Relaxed structures from a DFT study of O2 adsorbed on Ru(10-15) precovered with 0.6 cymene per nm²

They can include metastable forms and reference structures, such as a clean host or a free molecule. Learned potentials proposed many of the starting structures, and made any amorphous part.

A slab (C10H14O2Ru100), relaxed in rev-vdW-DF2 with the first 50 atoms held:
126
Lattice="14.2115 0 0 -6.4626 11.9131 0 0 0 25" pbc="T T F"
Ru 7.378 0.919 6
Ru 6.086 3.301 6
Ru 4.793 5.684 6
Ru 3.501 8.067 6
Ru 2.208 10.449 6
Ru 0.273 0.148 6.134
Ru -1.02 2.53 6.134
Ru -2.312 4.913 6.134
Ru -3.605 7.296 6.134
Ru -4.897 9.678 6.134
Ru 4.793 1.058 6.803
Ru 3.501 3.441 6.803
Ru 2.208 5.824 6.803
Ru 0.916 8.206 6.803
Ru -0.377 10.589 6.803
Ru 11.899 0.287 6.937
Ru 10.607 2.67 6.937
Ru 9.314 5.053 6.937
Ru 8.022 7.435 6.937
Ru 6.729 9.818 6.937
Ru 2.208 1.198 7.607
Ru 0.916 3.581 7.607
Ru -0.377 5.963 7.607
Ru -1.669 8.346 7.607
Ru -2.962 10.729 7.607
Ru 9.314 0.427 7.741
Ru 8.022 2.81 7.741
Ru 6.729 5.192 7.741
Ru 5.437 7.575 7.741
Ru 4.144 9.957 7.741
Ru -0.377 1.338 8.411
Ru -1.669 3.72 8.411
Ru -2.962 6.103 8.411
Ru -4.254 8.485 8.411
Ru -5.547 10.868 8.411
Ru 6.729 0.567 8.544
Ru 5.437 2.949 8.544
Ru 4.144 5.332 8.544
Ru 2.852 7.714 8.544
Ru 1.559 10.097 8.544
Ru 11.25 1.477 9.214
Ru 9.957 3.86 9.214
Ru 8.665 6.242 9.214
Ru 7.372 8.625 9.214
Ru 6.08 11.008 9.214
Ru 4.144 0.706 9.348
Ru 2.852 3.089 9.348
Ru 1.559 5.471 9.348
Ru 0.267 7.854 9.348
Ru -1.026 10.237 9.348
Ru 8.672 1.623 10.011
Ru 7.383 4.005 10.012
Ru 6.09 6.386 10.01
Ru 4.795 8.769 10.008
Ru 3.499 11.153 10.006
Ru 1.564 0.856 10.126
Ru 0.279 3.226 10.121
Ru -1.016 5.62 10.109
Ru -2.309 7.997 10.129
Ru -3.599 10.378 10.122
Ru 6.081 1.758 10.797
Ru 4.791 4.143 10.794
Ru 3.491 6.521 10.797
Ru 2.203 8.908 10.797
Ru 0.913 11.287 10.797
Ru 11.872 3.364 10.924
Ru 10.585 5.737 10.937
Ru 13.178 0.973 10.956
Ru 9.292 8.134 10.954
Ru 8.02 10.509 10.956
Ru 3.482 1.892 11.64
Ru 2.182 4.268 11.65
Ru 0.891 6.656 11.648
Ru -0.401 9.032 11.648
Ru -1.689 11.418 11.647
Ru 10.599 1.125 11.715
Ru 9.31 3.504 11.727
Ru 8.008 5.885 11.733
Ru 6.708 8.253 11.713
Ru 5.412 10.659 11.707
Ru 0.858 2.04 12.339
Ru -0.4 4.42 12.315
Ru -1.715 6.777 12.338
Ru -2.988 9.144 12.333
Ru -4.248 11.578 12.322
Ru 7.97 1.237 12.473
Ru 6.679 3.628 12.472
Ru 5.384 6.002 12.47
Ru 4.09 8.39 12.474
Ru 2.798 10.774 12.471
Ru 12.589 2.285 13.141
Ru 10.013 6.959 13.094
Ru 5.502 1.441 13.235
Ru 4.193 3.813 13.231
Ru 11.334 4.556 13.172
Ru 2.897 6.189 13.234
Ru 1.603 8.584 13.234
Ru 8.716 9.341 13.162
Ru 0.314 10.966 13.234
Ru 7.39 11.711 13.161
H 3.054 0.31 14.296
H 4.731 9.227 14.697
O 11.908 2.513 14.925
O 11.205 3.787 14.933
H 1.688 2.212 15.088
H 5.733 7.791 15.103
C 6.787 9.679 15.182
C 6.675 11.103 15.182
C 0.105 0.002 15.321
C 5.557 8.85 15.336
C 8.066 9.067 15.261
C -4.961 9.883 15.262
C -5.07 11.315 15.287
C 2.644 0.252 15.353
H 5.696 11.55 15.374
H 8.127 8.013 15.54
H -4.012 9.424 15.536
H -0.008 1.042 15.623
H 3.337 2.263 15.733
H -2.327 10.593 15.738
C 2.39 1.699 15.768
H 4.633 0.312 16.204
C -2.688 11.536 16.176
H 5.192 8.924 16.377
H 1.992 1.76 16.794
H -3.01 11.345 17.212

A slab (C10H14O2Ru100), relaxed in rev-vdW-DF2 with the first 50 atoms held:
126
Lattice="14.2115 0 0 -6.4626 11.9131 0 0 0 25" pbc="T T F"
Ru 7.378 0.919 6
Ru 6.086 3.301 6
Ru 4.793 5.684 6
Ru 3.501 8.067 6
Ru 2.208 10.449 6
Ru 0.273 0.148 6.134
Ru -1.02 2.53 6.134
Ru -2.312 4.913 6.134
Ru -3.605 7.296 6.134
Ru -4.897 9.678 6.134
Ru 4.793 1.058 6.803
Ru 3.501 3.441 6.803
Ru 2.208 5.824 6.803
Ru 0.916 8.206 6.803
Ru -0.377 10.589 6.803
Ru 11.899 0.287 6.937
Ru 10.607 2.67 6.937
Ru 9.314 5.053 6.937
Ru 8.022 7.435 6.937
Ru 6.729 9.818 6.937
Ru 2.208 1.198 7.607
Ru 0.916 3.581 7.607
Ru -0.377 5.963 7.607
Ru -1.669 8.346 7.607
Ru -2.962 10.729 7.607
Ru 9.314 0.427 7.741
Ru 8.022 2.81 7.741
Ru 6.729 5.192 7.741
Ru 5.437 7.575 7.741
Ru 4.144 9.957 7.741
Ru -0.377 1.338 8.411
Ru -1.669 3.72 8.411
Ru -2.962 6.103 8.411
Ru -4.254 8.485 8.411
Ru -5.547 10.868 8.411
Ru 6.729 0.567 8.544
Ru 5.437 2.949 8.544
Ru 4.144 5.332 8.544
Ru 2.852 7.714 8.544
Ru 1.559 10.097 8.544
Ru 11.25 1.477 9.214
Ru 9.957 3.86 9.214
Ru 8.665 6.242 9.214
Ru 7.372 8.625 9.214
Ru 6.08 11.008 9.214
Ru 4.144 0.706 9.348
Ru 2.852 3.089 9.348
Ru 1.559 5.471 9.348
Ru 0.267 7.854 9.348
Ru -1.026 10.237 9.348
Ru 8.669 1.62 10.01
Ru 7.381 4.002 10.011
Ru 6.087 6.388 10.008
Ru 4.796 8.77 10.012
Ru 3.5 11.153 10.011
Ru 1.569 0.853 10.128
Ru 0.281 3.231 10.111
Ru -1.015 5.62 10.123
Ru -2.31 7.994 10.129
Ru -3.6 10.38 10.121
Ru 6.081 1.761 10.799
Ru 4.79 4.143 10.796
Ru 3.496 6.522 10.797
Ru 2.207 8.908 10.796
Ru 0.912 11.288 10.798
Ru 13.178 0.981 10.942
Ru 11.878 3.353 10.926
Ru 10.587 5.751 10.949
Ru 9.313 8.134 10.934
Ru 8.008 10.507 10.951
Ru 3.479 1.891 11.646
Ru 0.895 6.655 11.647
Ru -0.403 9.031 11.648
Ru -1.694 11.424 11.649
Ru 10.597 1.127 11.718
Ru 9.308 3.504 11.713
Ru 2.187 4.269 11.65
Ru 8.005 5.868 11.714
Ru 6.692 8.27 11.719
Ru 5.417 10.652 11.71
Ru 0.867 2.023 12.34
Ru -0.396 4.404 12.317
Ru -1.694 6.754 12.337
Ru -2.942 9.203 12.337
Ru -4.306 11.583 12.328
Ru 7.965 1.238 12.474
Ru 6.678 3.628 12.472
Ru 5.384 6.009 12.474
Ru 4.095 8.386 12.475
Ru 2.8 10.77 12.474
Ru 11.342 4.535 13.139
Ru 8.702 9.363 13.145
Ru 7.422 11.745 13.119
Ru 5.486 1.434 13.235
Ru 12.584 2.26 13.156
Ru 4.197 3.817 13.234
Ru 2.901 6.202 13.235
Ru 10.02 6.977 13.156
Ru 1.606 8.585 13.232
Ru 0.318 10.964 13.236
H 6.028 11.033 14.383
O 11.825 2.507 14.912
O 11.137 3.78 14.91
H 7.267 6.993 14.917
H -2.711 9.525 14.943
C 8.202 7.554 15.005
C -3.652 8.957 14.964
C 9.41 6.819 15.234
H -1.401 7.37 15.24
C -3.558 7.534 15.211
C 8.103 8.977 15.212
C -4.863 9.693 15.2
H 5.988 8.94 15.36
C 6.546 11.005 15.394
H 7.45 11.651 15.45
H -4.792 10.74 15.496
H 9.362 5.775 15.554
H -2.257 5.897 15.779
C -2.279 6.994 15.792
C 6.814 9.547 15.777
H 5.803 11.487 16.047
H -2.18 7.332 16.84
C 6.817 9.376 17.307
H 6.985 8.325 17.583
H 5.855 9.695 17.733
H 7.615 9.981 17.766

A slab (C10H14O2Ru100), relaxed in rev-vdW-DF2 with the first 50 atoms held:
126
Lattice="14.2115 0 0 -6.4626 11.9131 0 0 0 25" pbc="T T F"
Ru 7.378 0.919 6
Ru 6.086 3.301 6
Ru 4.793 5.684 6
Ru 3.501 8.067 6
Ru 2.208 10.449 6
Ru 0.273 0.148 6.134
Ru -1.02 2.53 6.134
Ru -2.312 4.913 6.134
Ru -3.605 7.296 6.134
Ru -4.897 9.678 6.134
Ru 4.793 1.058 6.803
Ru 3.501 3.441 6.803
Ru 2.208 5.824 6.803
Ru 0.916 8.206 6.803
Ru -0.377 10.589 6.803
Ru 11.899 0.287 6.937
Ru 10.607 2.67 6.937
Ru 9.314 5.053 6.937
Ru 8.022 7.435 6.937
Ru 6.729 9.818 6.937
Ru 2.208 1.198 7.607
Ru 0.916 3.581 7.607
Ru -0.377 5.963 7.607
Ru -1.669 8.346 7.607
Ru -2.962 10.729 7.607
Ru 9.314 0.427 7.741
Ru 8.022 2.81 7.741
Ru 6.729 5.192 7.741
Ru 5.437 7.575 7.741
Ru 4.144 9.957 7.741
Ru -0.377 1.338 8.411
Ru -1.669 3.72 8.411
Ru -2.962 6.103 8.411
Ru -4.254 8.485 8.411
Ru -5.547 10.868 8.411
Ru 6.729 0.567 8.544
Ru 5.437 2.949 8.544
Ru 4.144 5.332 8.544
Ru 2.852 7.714 8.544
Ru 1.559 10.097 8.544
Ru 11.25 1.477 9.214
Ru 9.957 3.86 9.214
Ru 8.665 6.242 9.214
Ru 7.372 8.625 9.214
Ru 6.08 11.008 9.214
Ru 4.144 0.706 9.348
Ru 2.852 3.089 9.348
Ru 1.559 5.471 9.348
Ru 0.267 7.854 9.348
Ru -1.026 10.237 9.348
Ru 8.669 1.62 10.01
Ru 7.381 4.002 10.01
Ru 6.087 6.388 10.008
Ru 4.796 8.77 10.012
Ru 3.5 11.153 10.011
Ru 1.569 0.853 10.128
Ru 0.281 3.231 10.111
Ru -1.014 5.62 10.123
Ru -2.31 7.994 10.13
Ru -3.6 10.38 10.121
Ru 6.081 1.761 10.799
Ru 4.791 4.143 10.796
Ru 3.497 6.522 10.797
Ru 2.207 8.908 10.796
Ru 0.912 11.288 10.798
Ru 13.178 0.981 10.941
Ru 11.878 3.353 10.926
Ru 10.587 5.75 10.95
Ru 9.313 8.134 10.934
Ru 8.009 10.507 10.95
Ru 3.479 1.891 11.645
Ru 0.895 6.655 11.647
Ru -0.402 9.031 11.648
Ru -1.694 11.424 11.649
Ru 10.597 1.127 11.717
Ru 9.307 3.504 11.713
Ru 2.188 4.269 11.65
Ru 8.005 5.868 11.714
Ru 6.691 8.27 11.72
Ru 5.417 10.652 11.711
Ru 0.868 2.023 12.34
Ru -0.396 4.404 12.317
Ru -1.693 6.753 12.337
Ru -2.942 9.203 12.339
Ru -4.306 11.584 12.328
Ru 7.966 1.238 12.474
Ru 6.678 3.628 12.472
Ru 5.385 6.009 12.474
Ru 4.095 8.387 12.475
Ru 2.8 10.77 12.474
Ru 11.341 4.534 13.139
Ru 8.701 9.363 13.144
Ru 7.423 11.746 13.117
Ru 5.486 1.434 13.235
Ru 12.584 2.259 13.155
Ru 4.198 3.817 13.234
Ru 2.901 6.202 13.235
Ru 10.021 6.978 13.157
Ru 1.606 8.585 13.232
Ru 0.318 10.964 13.236
H 6.041 11.051 14.407
O 11.825 2.504 14.911
O 11.135 3.776 14.909
H 7.265 7.026 14.934
H -2.68 9.505 14.928
C 8.207 7.576 15.015
C -3.628 8.948 14.953
C 9.409 6.826 15.235
H -1.396 7.34 15.245
C -3.551 7.526 15.21
C 8.128 8.999 15.221
C -4.83 9.7 15.187
H 6.017 8.976 15.425
C 6.585 11.038 15.404
H 7.494 11.68 15.425
H -4.743 10.749 15.477
H 9.35 5.783 15.556
H -2.268 5.878 15.786
C -2.279 6.974 15.796
C 6.856 9.587 15.807
H 5.863 11.538 16.068
H -2.18 7.314 16.842
C 6.9 9.446 17.34
H 7.071 8.401 17.633
H 5.951 9.779 17.785
H 7.712 10.057 17.765

A slab (C10H14O2Ru100), relaxed in rev-vdW-DF2 with the first 50 atoms held:
126
Lattice="14.2115 0 0 -6.4626 11.9131 0 0 0 25" pbc="T T F"
Ru 7.378 0.919 6
Ru 6.086 3.301 6
Ru 4.793 5.684 6
Ru 3.501 8.067 6
Ru 2.208 10.449 6
Ru 0.273 0.148 6.134
Ru -1.02 2.53 6.134
Ru -2.312 4.913 6.134
Ru -3.605 7.296 6.134
Ru -4.897 9.678 6.134
Ru 4.793 1.058 6.803
Ru 3.501 3.441 6.803
Ru 2.208 5.824 6.803
Ru 0.916 8.206 6.803
Ru -0.377 10.589 6.803
Ru 11.899 0.287 6.937
Ru 10.607 2.67 6.937
Ru 9.314 5.053 6.937
Ru 8.022 7.435 6.937
Ru 6.729 9.818 6.937
Ru 2.208 1.198 7.607
Ru 0.916 3.581 7.607
Ru -0.377 5.963 7.607
Ru -1.669 8.346 7.607
Ru -2.962 10.729 7.607
Ru 9.314 0.427 7.741
Ru 8.022 2.81 7.741
Ru 6.729 5.192 7.741
Ru 5.437 7.575 7.741
Ru 4.144 9.957 7.741
Ru -0.377 1.338 8.411
Ru -1.669 3.72 8.411
Ru -2.962 6.103 8.411
Ru -4.254 8.485 8.411
Ru -5.547 10.868 8.411
Ru 6.729 0.567 8.544
Ru 5.437 2.949 8.544
Ru 4.144 5.332 8.544
Ru 2.852 7.714 8.544
Ru 1.559 10.097 8.544
Ru 11.25 1.477 9.214
Ru 9.957 3.86 9.214
Ru 8.665 6.242 9.214
Ru 7.372 8.625 9.214
Ru 6.08 11.008 9.214
Ru 4.144 0.706 9.348
Ru 2.852 3.089 9.348
Ru 1.559 5.471 9.348
Ru 0.267 7.854 9.348
Ru -1.026 10.237 9.348
Ru 8.666 1.619 10.01
Ru 7.376 4.002 10.021
Ru 6.085 6.391 10.025
Ru 4.796 8.772 10.009
Ru 3.502 11.147 10.008
Ru 1.562 0.855 10.123
Ru 0.277 3.23 10.124
Ru -1.015 5.618 10.122
Ru -2.308 7.994 10.12
Ru -3.6 10.38 10.104
Ru 6.08 1.756 10.826
Ru 4.776 4.142 10.793
Ru 3.512 6.524 10.802
Ru 2.204 8.912 10.795
Ru 0.913 11.296 10.797
Ru 9.293 8.137 10.931
Ru 8.004 10.509 10.931
Ru 13.168 0.988 10.952
Ru 11.9 3.365 10.955
Ru 10.596 5.737 10.95
Ru 3.455 1.884 11.608
Ru 0.889 6.654 11.646
Ru 10.59 1.107 11.707
Ru 9.267 3.503 11.722
Ru 2.199 4.255 11.668
Ru 8.033 5.898 11.706
Ru -0.403 9.037 11.653
Ru 5.417 10.652 11.736
Ru -1.697 11.406 11.651
Ru 6.701 8.26 11.755
Ru 0.889 1.999 12.332
Ru -0.372 4.429 12.326
Ru -1.712 6.804 12.326
Ru -3.006 9.175 12.328
Ru -4.297 11.544 12.321
Ru 7.971 1.253 12.495
Ru 6.796 3.632 12.509
Ru 5.437 6.123 12.512
Ru 4.091 8.377 12.481
Ru 2.804 10.768 12.473
Ru 9.999 7.012 13.081
Ru 8.702 9.351 13.085
Ru 7.441 11.703 13.081
Ru 12.569 2.186 13.16
Ru 11.267 4.589 13.158
Ru 2.85 6.218 13.232
Ru 1.615 8.576 13.23
Ru 0.314 10.959 13.229
Ru 5.459 1.311 13.3
Ru 4.091 3.795 13.327
O 5.822 4.73 13.863
H 0.562 4.856 14.301
O 4.458 2.303 14.506
H 9.136 1.143 14.632
C 11.734 1.932 15.204
H 8.37 2.688 15.152
C 10.532 2.699 15.18
C 10.595 4.117 15.228
C 9.217 2.011 15.324
C -1.203 2.595 15.298
C -1.133 4.022 15.3
C -2.342 4.78 15.296
H -0.486 6.804 15.341
H 11.66 0.867 15.438
C 0.208 4.72 15.373
H 1.526 2.962 15.49
H 9.682 4.67 15.461
H -0.33 2.021 15.604
H -2.312 5.83 15.584
C 1.304 3.887 16.043
C 0.14 6.135 15.951
H 1.151 6.572 15.968
H 2.239 4.465 16.074
H 9.126 1.587 16.34
H -0.246 6.127 16.983
H 1.026 3.627 17.078

A slab (C10H14Ru100), relaxed in rev-vdW-DF2 with the first 50 atoms held:
124
Lattice="14.2115 0 0 -6.4626 11.9131 0 0 0 25" pbc="T T F"
Ru 7.378 0.919 6
Ru 6.086 3.301 6
Ru 4.793 5.684 6
Ru 3.501 8.067 6
Ru 2.208 10.449 6
Ru 0.273 0.148 6.134
Ru -1.02 2.53 6.134
Ru -2.312 4.913 6.134
Ru -3.605 7.296 6.134
Ru -4.897 9.678 6.134
Ru 4.793 1.058 6.803
Ru 3.501 3.441 6.803
Ru 2.208 5.824 6.803
Ru 0.916 8.206 6.803
Ru -0.377 10.589 6.803
Ru 11.899 0.287 6.937
Ru 10.607 2.67 6.937
Ru 9.314 5.053 6.937
Ru 8.022 7.435 6.937
Ru 6.729 9.818 6.937
Ru 2.208 1.198 7.607
Ru 0.916 3.581 7.607
Ru -0.377 5.963 7.607
Ru -1.669 8.346 7.607
Ru -2.962 10.729 7.607
Ru 9.314 0.427 7.741
Ru 8.022 2.81 7.741
Ru 6.729 5.192 7.741
Ru 5.437 7.575 7.741
Ru 4.144 9.957 7.741
Ru -0.377 1.338 8.411
Ru -1.669 3.72 8.411
Ru -2.962 6.103 8.411
Ru -4.254 8.485 8.411
Ru -5.547 10.868 8.411
Ru 6.729 0.567 8.544
Ru 5.437 2.949 8.544
Ru 4.144 5.332 8.544
Ru 2.852 7.714 8.544
Ru 1.559 10.097 8.544
Ru 11.25 1.477 9.214
Ru 9.957 3.86 9.214
Ru 8.665 6.242 9.214
Ru 7.372 8.625 9.214
Ru 6.08 11.008 9.214
Ru 4.144 0.706 9.348
Ru 2.852 3.089 9.348
Ru 1.559 5.471 9.348
Ru 0.267 7.854 9.348
Ru -1.026 10.237 9.348
Ru 8.675 1.622 10.013
Ru 7.382 4.002 10.012
Ru 6.084 6.384 10.006
Ru 4.792 8.77 10.009
Ru 3.502 11.155 10.012
Ru 1.571 0.849 10.124
Ru 0.28 3.233 10.111
Ru -1.014 5.617 10.121
Ru -2.311 7.998 10.122
Ru -3.602 10.379 10.123
Ru 6.08 1.76 10.797
Ru 4.787 4.141 10.798
Ru 3.496 6.522 10.797
Ru 2.205 8.905 10.798
Ru 0.91 11.288 10.797
Ru 13.175 0.98 10.94
Ru 11.878 3.357 10.937
Ru 9.313 8.131 10.933
Ru 8.008 10.509 10.947
Ru 10.58 5.751 10.951
Ru 3.476 1.889 11.65
Ru 0.897 6.651 11.646
Ru -0.398 9.029 11.65
Ru -1.699 11.417 11.648
Ru 10.585 1.115 11.745
Ru 9.295 3.499 11.737
Ru 2.187 4.27 11.651
Ru 8.001 5.867 11.716
Ru 6.688 8.267 11.71
Ru 5.415 10.645 11.721
Ru 0.87 2.026 12.333
Ru -0.412 4.394 12.326
Ru -1.688 6.762 12.322
Ru -2.944 9.195 12.331
Ru -4.304 11.573 12.332
Ru 7.968 1.239 12.474
Ru 6.677 3.625 12.473
Ru 5.381 6.006 12.473
Ru 4.094 8.388 12.475
Ru 2.799 10.769 12.474
Ru 12.579 2.216 13.086
Ru 11.327 4.56 13.084
Ru 8.697 9.348 13.131
Ru 7.414 11.757 13.111
Ru 5.484 1.427 13.234
Ru 4.198 3.813 13.237
Ru 2.903 6.203 13.238
Ru 10.021 6.955 13.171
Ru 1.606 8.583 13.235
Ru 0.314 10.963 13.236
H 6.147 11.131 14.542
H 7.128 7.02 14.796
C 8.111 7.481 14.932
C -3.598 8.602 15.04
H -2.602 9.063 15.053
C 9.224 6.617 15.175
C 8.152 8.9 15.181
C -4.743 9.48 15.172
C -3.678 7.192 15.294
H 9.047 5.562 15.399
H 6.05 9.013 15.428
H -1.556 6.809 15.47
H -4.563 10.506 15.5
C 6.759 11.032 15.492
H 7.718 11.589 15.452
H -2.578 5.363 15.667
C 6.935 9.547 15.82
C -2.512 6.446 15.877
H 6.134 11.553 16.233
H -2.488 6.572 16.975
C 6.996 9.326 17.343
H 7.107 8.258 17.579
H 6.077 9.692 17.824
H 7.852 9.863 17.781
